F-43m GaAs(110) on Pm-3m SrZrO3(110) | r2SCAN+rVV10 | interface separation energy: 1.41 J m⁻² | shortest interatomic distance across the interface: 1.93 Å | dipole-induced potential shift at the interface: 1.49 eV
P6_3mc CdS(11-20)/R-3c Al2O3(01-12), fit 3 | r2SCAN+rVV10 with HSE06 band edges | valence-band edge of CdS above that of Al2O3: 1.72 eV | conduction-band edge of CdS above that of Al2O3: -4.28 eV